{"compound": "TaRh3", "space_group": "R-3m", "method": "DFT-r2SCAN", "E_f [eV/atom]": -0.6}
{"compound": "trigonal La₃Te₂S", "space_group": "P-3m1", "method": "SevenNet-0 (machine-learned potential)", "E_f [eV/atom]": -1.8}
{"compound": "Rh4Pd", "space_group": "Immm", "method": "DFT-r2SCAN", "E_f [eV/atom]": 0.1}
{"compound": "YbCuSb2", "space_group": "P4/nmm", "method": "DFT-PBEsol", "E_f [eV/atom]": -0.6}